Simulation summary

a-InGaZnO<sub>4</sub> at a low density of 5.53 g/cm³, Zn atom (bonded to 4 O; 3.24 Å from the defect) at an O vacancy holding one H (charge +1; as H on metal; the missing O was bonded to 1 In, 1 Ga and 1 Zn; nearest metals Zn at 1.9 Å, In at 2.1 Å, Ga at 2.7 Å, Zn at 3.4 Å and Zn at 3.4 Å)
functional: LAK on r²SCAN geometries
remark: such values missed their lab check; a learned potential made the glass; includes a lasting rearrangement of the glass
⁶⁷Zn quadrupole coupling C_Q (eQV_zz/h): 9.2 MHz

amorphous In-Ga-Zn-O (In:Ga:Zn = 1:4:1), Zn atom (bonded to 6 O; to 4 O without the defect; 3.45 Å from the defect) at an O vacancy (charge 0; the missing O was bonded to 1 In and 2 Ga; nearest metals In at 1.1 Å, Ga at 1.5 Å, Ga at 3.2 Å, Ga at 3.3 Å and Ga at 3.4 Å)
functional: LAK on r²SCAN geometries
remark: such values missed their lab check; a learned potential made the glass; includes a lasting rearrangement of the glass
⁶⁷Zn quadrupole coupling C_Q (eQV_zz/h): 18.9 MHz

amorphous In-Ga-Zn oxide (In:Ga:Zn = 3:2:1), Zn atom (neighbours O at 1.88, 1.95, 2.01 and 2.28 Å; nearest metal Ga at 2.87 Å; 2.53 Å from the defect) at an O vacancy (charge +2; the missing O was bonded to 2 In, 1 Ga and 1 Zn; nearest metals Zn at 2.5 Å, In at 2.8 Å, Ga at 2.8 Å, In at 3.3 Å and In at 3.5 Å)
functional: r²SCAN
remark: such values missed their lab check; a learned potential made the glass; includes a lasting rearrangement of the glass
⁶⁷Zn quadrupole coupling C_Q (eQV_zz/h): 35.8 MHz
EFG tensor asymmetry: 0.50

amorphous In-Ga-Zn-O (In:Ga:Zn = 4:2:3), Zn atom (with a share of the trapped electrons; neighbours O at 1.93, 1.95 and 2.08 Å; nearest metal Ga at 2.53 Å; 1.68 Å from the defect) at an O vacancy (charge 0; the missing O was bonded to 1 In, 1 Ga and 1 Zn; nearest metals Ga at 1.6 Å, Zn at 1.7 Å, In at 2.3 Å, In at 3.0 Å and Zn at 3.1 Å)
functional: r²SCAN
remark: such values missed their lab check; a learned potential made the glass
⁶⁷Zn quadrupole coupling C_Q (eQV_zz/h): 16.2 MHz
EFG tensor asymmetry: 0.24

amorphous gallium zinc oxide with an atomic Ga:Zn ratio of 1:2, Zn atom (bonded to 4 O at 1.96 to 2.03 Å), defect-free, quenched sample 2
functional: r²SCAN with semicore states
remark: such values missed their lab check; a learned potential made the glass
⁶⁷Zn quadrupole coupling C_Q (eQV_zz/h): -15.1 MHz

amorphous gallium zinc oxide with an atomic Ga:Zn ratio of 1:5, Zn atom (bonded to 4 O at 1.91 to 1.97 Å), defect-free, quenched sample 1
functional: r²SCAN with semicore states
remark: such values missed their lab check; a learned potential made the glass
⁶⁷Zn quadrupole coupling C_Q (eQV_zz/h): -18.6 MHz

amorphous In-Ga-Zn-O (In:Ga:Zn = 1:1:4), Zn atom (bonded to 4 O at 1.91 to 2.04 Å) (the higher in coupling of 2 such), defect-free, quenched sample 3
functional: r²SCAN with semicore states
remark: such values missed their lab check; a learned potential made the glass
⁶⁷Zn quadrupole coupling C_Q (eQV_zz/h): 20.7 MHz

amorphous indium zinc oxide with an atomic In:Zn ratio of 1:5, Zn atom (bonded to 4 O; 3.57 Å from the defect) at interstitial H (charge -1; as H on metal; nearest metals Zn at 1.7 Å, Zn at 1.9 Å, Zn at 2.3 Å, Zn at 2.6 Å and Zn at 3.1 Å)
functional: r²SCAN
remark: such values missed their lab check; a learned potential made the glass; usually not the lowest form at this charge
⁶⁷Zn quadrupole coupling C_Q (eQV_zz/h): 24.2 MHz
EFG tensor asymmetry: 0.56

amorphous In-Ga-Zn-O (In:Ga:Zn = 2:2:1), Zn atom (bonded to 4 O at 1.93 to 2.08 Å), defect-free, quenched sample 7
functional: r²SCAN with semicore states
remark: such values missed their lab check; a learned potential made the glass
⁶⁷Zn quadrupole coupling C_Q (eQV_zz/h): 16.5 MHz

amorphous In-Ga-Zn-O (In:Ga:Zn = 2:1:3), Zn atom (bonded to 4 O; 2.56 Å from the defect) at interstitial H (charge -1; as a hydroxyl; nearest metals Zn at 2.4 Å, Zn at 2.6 Å, In at 2.7 Å, In at 2.7 Å and Zn at 2.8 Å)
functional: r²SCAN
remark: such values missed their lab check; a learned potential made the glass; it may ionize in a larger cell; metals trap two of the electrons, and in HSE06 such forms are almost never as stable as charge +1; includes a lasting rearrangement of the glass
⁶⁷Zn quadrupole coupling C_Q (eQV_zz/h): 13.6 MHz
EFG tensor asymmetry: 0.45

amorphous In-Ga-Zn oxide (In:Ga:Zn = 1:2:1), Zn atom (bonded to 3 O; to 5 O without the defect; 2.46 Å from the defect) at an O vacancy (charge 0; the missing O was bonded to 1 In, 2 Ga and 1 Zn; nearest metals In at 1.4 Å, Ga at 1.8 Å, Zn at 2.5 Å, Ga at 2.5 Å and Ga at 3.5 Å)
functional: HSE06 on r²SCAN geometries
remark: such values missed their lab check; a learned potential made the glass
⁶⁷Zn quadrupole coupling C_Q (eQV_zz/h): 45.3 MHz

amorphous In-Ga-Zn oxide (In:Ga:Zn = 1:3:6), Zn atom (bonded to 4 O; 3.74 Å from the defect) at an O vacancy holding one H (charge -1; as H on metal; the missing O was bonded to 2 Ga and 2 Zn; nearest metals Ga at 1.8 Å, Ga at 2.2 Å, Zn at 2.4 Å, Zn at 2.6 Å and Zn at 2.9 Å)
functional: r²SCAN
remark: such values missed their lab check; a learned potential made the glass; metals trap two of the electrons, and in HSE06 such forms are almost never as stable as charge +1
⁶⁷Zn quadrupole coupling C_Q (eQV_zz/h): -25.6 MHz
EFG tensor asymmetry: 0.72